Computed values

At the r²SCAN+rVV10 level, silicon-doped Hf0.75Zr0.25O2 in the polar Pca2_1 phase, Si on 6.25% of cation sites (mechanically free, single SQS configuration Hf23Zr7Si2O64, uniform polarization flip, spacer layers turn polar and polar layers turn into spacers) shows a VTS per cation of 34.62 Å3 and a calculated energy band gap (at the transition state) of 5.01 eV.

At the rev-vdW-DF2 level, Si2H6* → SiH3SiH2* + H* on NiSi2(111), Si-terminated, 1.7 PF3 nm⁻² precoverage (cell cross-section 1.15 nm^2) shows a TS Si···H distance (bond cleavage) of 1.67 Å, a ν_imag of the transition state (magnitude, slab frozen) of 363 cm⁻¹, a net charge on the adsorbate at the saddle point (Bader partitioning) of -0.18 e and a ZPE correction to the forward barrier of -0.10 eV.

At the DD-PBE0 on HSE06 geometries level, substitutional Ag on the Ge site (Ag_Ge) in argutite (GeO2) (charge -1, spin 1, about D2h symmetry, nucleus: Ge with 6 O at 1.82 to 1.92 Å, 3.46 Å from the atom with the most spin, mean of 4 alike) shows a CQ(⁷³Ge) of 30.5 MHz and a net unpaired spin inside the atomic Voronoi polyhedron of 0.002 electrons.

At the r²SCAN on HSE06 geometries level, Be on Ga's site next to S on O's site in β-Ga2O3 in C2/m (charge 0, spin 1/2, on the Ga site with 4 O at a mean 1.84 Å and the O site with 3 Ga at a mean 1.91 Å, about Cs symmetry, nucleus: Ga with 4 O at 1.83 to 1.87 Å, 3.25 Å from the atom with the most spin, mean of 2 alike) (remark: this charge is never the stable one; the isotropic part lacks core polarization; in a test radical the isotropic part was over 25% off the all-electron value) shows an isotropic hf interaction constant a of ⁶⁹Ga of -13.0 MHz and a b(⁶⁹Ga) (axial hf term, A∥ = a + 2b) of 0.28 MHz.

At the DFT (r2SCAN) level, magnesium on the indium sublattice at the P-core 90° Shockley partial dislocation in cubic InP in F-43m, No. 216 (Burgers vector 1/6⟨112⟩, line along ⟨110⟩, glide plane (111), core structure: glide set, with the double-period reconstruction, one defect per 16.7 Å of line) (remark: this method missed its lab check in Si; includes the potential of a charged line, which depends on the cell) shows a binding energy to the dislocation in charge state -1 (positive = attractive) of 0.57 eV.

According to RPBE//rev-vdW-DF2, the reaction N2H4* → 2 NH2* on Rh(211) precovered with 1.7 (MeCp) per nm² (cell cross-section 1.78 nm^2) (remark: the layer has a lower arrangement that the search missed) has an energy barrier for the surface reaction from the adsorbed initial state of 0.59 eV and a reverse activation barrier from the separately adsorbed products of 2.82 eV.

At the r²SCAN+rVV10 level, one Mn adatom on Si(111):H (one H on each surface Si) (reactive adsorption included) (remark: this method missed its lab check; an atom lies within the surface; it reacts with the surface, and a lower structure may well be missing) shows a binding energy relative to the free atom (positive = bound) of 1.64 eV.

According to DFT (r2SCAN), an O atom (bonded to 2 Ga and 1 Zn; 3.73 Å from the defect) at an O vacancy (charge 0; the missing O was bonded to 3 Ga; nearest metals Ga at 1.5 Å, Ga at 1.6 Å, Ga at 2.1 Å, Ga at 3.6 Å and Ga at 3.7 Å) in a-Ga-Zn-O (cation ratio Ga:Zn = 5:1) (remark: not checked against measurements; a learned potential made the glass; with the core hole its sign may differ) has an initial-state oxygen 1s core-electron binding energy minus its mean value in the film without defects of -0.03 eV and an initial-state ΔBE(O 1s) vs. the same atom without the defect of -0.03 eV.

At the hybrid DFT (HSE06) level, substitutional N on the O site next to substitutional C on the O site (N_O–C_O) in m-ZrO2 (defect charge 0, S = 1/2, O positions (4 × Zr, d_avg = 2.21 Å) and (3 × Zr, d_avg = 2.09 Å), ~C1 point symmetry) (remark: this charge is never the stable one) shows a total carbon spin population of 0.36 electrons, a total nitrogen spin population of 0.36 electrons, a total oxygen spin population of 0.11 electrons and a total zirconium spin population of 0.17 electrons.

At the r²SCAN on HSE06 geometries level, the O self-interstitial next to substitutional Si on the La site (O_i–Si_La) in hexagonal La2O3 in P-3m1, No. 164 (charge 0, spin 1/2, about C1 symmetry, nucleus: O with 1 Si at 1.65 Å and 3 La at 2.59 to 3.15 Å, part of the defect, 2.2 Å from the atom with the most spin) (remark: this charge is never the stable one; in a test radical the isotropic part was over 25% off the all-electron value) shows a ¹⁷O A_iso of -85.9 MHz and an anisotropic ¹⁷O hyperfine coupling constant b (A∥ = a + 2b) of -66.4 MHz.

At the DFT-PBEsol level, Hf0.5Zr0.5O2 in the tetragonal P42/nmc phase with 6.25% barium and 6.25% tungsten substitution on the cation sublattice (cell and ions relaxed to zero stress, single Hf14Zr14Ba2W2O64 SQS cell) (remark: the same calculation in r2SCAN+rVV10 missed its lab check; the tetragonal cell is distorted, and is tetragonal only on average) shows a one third of the trace of the static dielectric tensor at fixed strain of 40.5, a smallest principal static relative permittivity, strain-clamped of 26.0, an intermediate principal value of the clamped static dielectric tensor of 40.5 and a highest principal component of the static clamped-strain permittivity of 54.9.

At the RPBE//rev-vdW-DF2 level, the reaction Ni(iPr-dad)2* → Ni(CH3CH(CH3)NCHCHNC(CH3)CH3)(iPr-dad)* + H* on Ni/Si-terminated NiSi(111) precovered with 7.8 Ni per nm² (1.54 nm² cell, iPr-dad: 1,4-diisopropyl-1,4-diazabutadiene) (remark: the barrier may be too high, as the path starts above the reactants' lowest state; it binds differently on the clean surface) shows a TS energy shift, covered minus clean surface, gas-referenced of 0.24 eV.

At the r²SCAN ΔSCF on r²SCAN+rVV10 geometries level, a C atom (bonded to 2 H, O and C; one of 4 alike) of intact adsorbed Si(OEt)4 on bare MgO(100) (coverage 0.71 per nm²) (remark: its lab check passed, but had no case like this) shows a C 1s core ionization energy (relative to the vacuum level of the surface with no adsorbate, calibrated using one experimental peak) of 290.98 eV.

At the RPBE//rev-vdW-DF2 level, the elementary step H2O* → OH* + H* on CH2CHCH2-covered Ir(111) with 2.9 preadsorbed CH2CHCH2 per nm² (cell cross-section 1.03 nm^2) shows an energy barrier for the surface reaction from the adsorbed initial state of 0.92 eV and a reverse activation barrier from the separately adsorbed products of 0.53 eV.

According to DFT-PBEsol, Cu diffusion along the Σ13 (31-40)[0001] symmetric tilt grain boundary in hcp Ru (remark: the same calculation in r2SCAN missed its lab check) has a substitutional copper energy relative to the most stable copper state there of 0.00 eV, an energy of the Cu–vacancy pair on the Ru lattice sites above the Cu ground-state configuration there of 1.27 eV and an E(Cu interstitial or interstitialcy) − E(most stable Cu state there) of 1.53 eV.

According to ωB97M-V/SMD//B3LYP-D4 with 12 explicit outer waters, [Fe(C3H4N2)2(H2O)4]3+ = [Fe(C3H4N2)2(OH)(H2O)3]2+ + H+ (aqueous) (ligand, in any protonation state: pyrazole) (remark: this method missed its lab check; the method's mean absolute error on like measurements is 1.6 log units) has an acid ionization constant (pK_a) at 25 °C of 0.8 and a standard Gibbs free energy of reaction at 25 °C of 4.5 kJ mol⁻¹.

According to DFT (r2SCAN), InAs (F-43m) with P on 1.56% of the As sites (2.8×10²⁰ cm⁻³) (periodic array of neutral dopants, at the undoped r2SCAN+rVV10 lattice, no spin-orbit coupling) (remark: the same calculation in HSE06 missed its lab check) has a calculated doping-induced band gap change between the host-like band edges of 0.005 eV.

According to r²SCAN+rVV10, NbOI2-type NbOClI monolayer, Cl/I bridge-ordered, metals dimerized across Cl (in a form with the cell's two metals shifted opposite ways, on its own relaxed lattice) (remark: not checked against measurements) has an energy relative to the polar phase of 2.86 meV per 8-atom cell.

At the DD-PBE0 on HSE06 geometries level, the Rh interstitial (Rh_i) in monoclinic HfO2 in P21/c, No. 14 (charge 0, spin 1/2, about C1 symmetry, nucleus: Rh with 5 O at 2.11 to 2.44 Å and 2 Hf at 2.46 to 2.52 Å, part of the defect and with the most spin) (remark: transition-metal guests' couplings missed their lab check; this charge is never the stable one; the orbital term is left out, and may be large) shows a ¹⁰³Rh isotropic hyperfine coupling constant A_iso of 107 MHz and an anisotropic ¹⁰³Rh hyperfine constant b (A∥ = a + 2b) of 24.5 MHz.

At the r²SCAN+rVV10 level, the reaction Si-N + H2 → Si-H + H-N of one molecule with one Si-N bond in amorphous Si4O5N2 (at one 1.8 Å bond picked for a low transition state, with the attacked Si bonded to 3 N and 1 O, and the leaving N to 3 Si at angles of 88° and 129° to the bond, at the transition state) (remark: a learned potential made the glass) shows an imag. freq. (rest of host fixed) of 779 cm⁻¹, a distance of the departing nitrogen atom from the attacked silicon atom of 2.25 Å, a Si···H separation of the attacked centre and the guest molecule's attacking atom of 1.72 Å, a d(H_attacking–H_transferred) of 0.89 Å and a N···H distance (leaving atom to transferred atom) of 1.53 Å.

According to r²SCAN+rVV10, a 6-atom Ru cluster on α-cristobalite SiO2(101) with 4.9 Cl per nm² (remark: this method missed its lab check; reactions weren't searched for, so a lower one may exist) has an energy difference E(surface bonds broken) − E(lowest intact form) of -1.61 eV.

At the DFT (r2SCAN) level, cleavage on the (100) plane of VC in Fm-3m (cut between atomic planes 2.07 Å apart, with V and C outermost on both sides) shows a normal traction Tn at rigid opening δ = 1.05 Å of 14.9 GPa, a normal traction Tn at rigid opening δ = 1.4 Å of 8.67 GPa, a normal traction Tn at rigid opening δ = 1.9 Å of 4.22 GPa, a normal traction Tn at rigid opening δ = 2.6 Å of 1.70 GPa and a normal traction Tn at rigid opening δ = 3.6 Å of 0.36 GPa.

According to LAK on r²SCAN geometries, an O atom (bonded to 3 In and 1 Zn at 2.05 to 2.40 Å) in amorphous In-Ga-Zn oxide (In:Ga:Zn = 10:1:1) (defect-free, quenched sample 6) (remark: such values missed their lab check; a learned potential made the glass) has a NQCC C_Q for ¹⁷O of -2.36 MHz.

At the hybrid DFT (HSE06) level, Ga on Al's site next to a vacancy of Al in wurtzite AlN in P63mc (net spin 2 μB at charge -1 and 1 μB at charge -2) shows a ΔQ (-1/-2) of 1.22 amu^½ Å and a max. atomic displacement, -1/-2 of 0.11 Å.